DFT results

Calculations on a Co atom occupying a Ga lattice site in wurtzite GaN in P63mc (charge -1, spin 3/2, about C3v symmetry, nucleus: N with 3 Ga at 1.91 Å and 1 Co at 2.03 Å, 2.03 Å from the atom with the most spin, mean of 4 alike) with r2SCAN on HSE06 geometries (remark: in a test radical the isotropic part was over 25% off the all-electron value) yield a ¹⁴N isotropic hyperfine coupling constant of 5.98 MHz and a ¹⁴N anisotropic hyperfine constant b (A∥ = a + 2b) of 1.03 MHz. With DD-PBE0 on HSE06 geometries, we obtain for a C atom occupying a Si lattice site in beta-Si3N4 (charge -1, spin 1/2, about C1 symmetry, nucleus: N with 1 C at 1.44 Å and 2 Si at 1.75 to 1.76 Å, 1.44 Å from the atom with the most spin) (remark: this charge is never the stable one) a ¹⁴N isotropic hyperfine coupling constant of -4.26 MHz, a ¹⁴N anisotropic hyperfine constant b (A∥ = a + 2b) of 2.77 MHz, a ¹⁴N NQCC of -3.50 MHz and a ∫(ρ↑ − ρ↓) dV over the atom's Voronoi cell of 0.053 electrons. Calculations on an Al vacancy defect in wurtzite AlN in P63mc (charge 0, spin 3/2, about C3v symmetry, nucleus: N with 3 Al at 1.86 to 1.88 Å, with the most spin, mean of 3 alike) with r2SCAN on HSE06 geometries (remark: in a test radical the isotropic part was over 25% off the all-electron value) yield a ¹⁴N isotropic hyperfine coupling constant of 16.4 MHz and a ¹⁴N anisotropic hyperfine constant b (A∥ = a + 2b) of 10.6 MHz. With hybrid DFT (HSE06), we obtain for a Sn atom occupying a Si lattice site in sinoite (Si2N2O) (charge -1, spin 1/2, about C1 symmetry, nucleus: N with 2 Si at 1.68 to 1.69 Å and 1 Sn at 2.05 Å, 2.05 Å from the atom with the most spin) (remark: this charge is never the stable one) a ¹⁴N isotropic hyperfine coupling constant of 20.5 MHz, a ¹⁴N anisotropic hyperfine constant b (A∥ = a + 2b) of 2.43 MHz, a ¹⁴N NQCC of -2.04 MHz, an EFG asymmetry parameter η of 0.14, a ∫(ρ↑ − ρ↓) dV over the atom's Voronoi cell of 0.049 electrons and a s-orbital spin population in the atom's PAW sphere of 0.007 electrons.